compound & system & theory & remark & result \\
\hline
organosilicate glass (SiCOH) with two methyl groups to three Si (modelled as Si27C18O45H54) & reaction Si-O + H2O → Si-OH + H-O of one molecule with one Si-O bond, at one 1.63 Å bond picked as typical, with the attacked Si bonded to 3 O and 1 C, and the leaving O to 2 Si at an angle of 145° to the bond & PBE0-D3(BJ) on r²SCAN+rVV10 geometries & not checked against measurements; the glass is a bond-switching model & energy of the pre-reaction complex relative to the gas-phase molecule and the bare glass -0.40 eV \\
Si(100)-(2×1), with one H on each dimer atom & etch step (*Si)2SiBr2 + HBr(g) → (*Si)SiBr3 + *SiH (HBr breaking the Si-Si back bond; once the site has reacted with 1 HBr), 1.18 nm² cell & RPBE//r²SCAN+rVV10 & r2SCAN+rVV10 missed its lab check on barriers & E_act (adsorbed reactants → TS) 1.73 eV; transition-state energy minus the sum of the isolated reactant energies 1.75 eV; reverse activation energy 1.90 eV \\
gas-phase negative-ion formation process TeH + e⁻ → H + Te⁻ & - & CCSD(T)//ωB97X-D3(BJ) & not checked against measurements & thermochemical threshold at 0 K 0.83 eV \\
fluorine-passivated α-Al₂O₃(0001) with 15.3 fluorine atoms per nm² & reaction Al(Me2amd)2* + F* + H(Me2amd)(g) → Al(Me2amd)3* + HF(g) (Me2amd = N,N'-dimethylacetamidinate) at a top Al atom (originally bonded to 3 O and 3 F), 1.37 nm² surface cell & HSE06-D3(BJ)//r²SCAN+rVV10 & not checked against measurements; a state may be metastable & reaction energy ΔE for taking up the ligand 1.88 eV \\
tetragonal (P42/nmc) HfO2 with Al on 12.5% of the cation sites and compensating vacancies on 3.12% of the O sites & clamped to the polar phase's (001) plane at +2% biaxial strain, in its own lowest orientation, one quasi-random Hf28Al4O62 cell & r²SCAN+rVV10 & the tetragonal cell is distorted, and is tetragonal only on average & calculated density 9.398 g cm⁻³; effective polar phonon frequency 263 cm^-1 \\
amorphous oxide with a metal composition of In:Ga:Zn = 1:2:1 & O atom (neighbours Ga at 1.85 Å (which has 4 O), Zn at 1.95 Å (4 O), In at 2.09 Å (4 O); 3.35 Å from the defect) at an O vacancy (charge 0; the missing O was bonded to 1 In, 2 Ga and 1 Zn; nearest metals Ga at 1.6 Å, In at 1.6 Å, Zn at 1.9 Å, Ga at 3.2 Å and Ga at 3.2 Å) & LAK on r²SCAN geometries & such values missed their lab check; a learned potential made the glass; includes a lasting rearrangement of the glass & C_Q(¹⁷O) 4.74 MHz; electric field gradient asymmetry parameter 0.44 \\
freestanding (001)-oriented ZrO₂ thin film 6 cation layers thick, cut from the ferroelectric orthorhombic Pca2_1 phase & polar axis: c, biaxial strain: +3%, adsorbates per 28 Å² cell: 1 OH⁻ (positive face) + 1 H⁺ (negative face) & r²SCAN+rVV10 & not checked against measurements; sensitive to the arrangement of H; the k-mesh can miss a band edge & EA (bulk band edge, positive polar face) 2.42 eV; electron affinity of the P− face measured from the bulk E_C 1.93 eV \\
amorphous SiO2 with 4.1 OH per nm² & reaction MoF6 → MoF5* + F* at a full inhibitor layer of butylphosphonic acid (bound by BuPO3H2 + OH* → PC4H10O3* + H2O; 3.4 per nm²), 1.45 nm² cell & r²SCAN+rVV10 & an unconfirmed saddle; one patch of a glass that a learned potential made; the slab has a lower form & TS bond length of the reacting Mo–O pair 2.22 Å; TS bond length of the reacting F–Si pair 2.07 Å; TS bond length of the reacting Mo–F pair 2.04 Å; TS bond length of the reacting O–Si pair 1.85 Å \\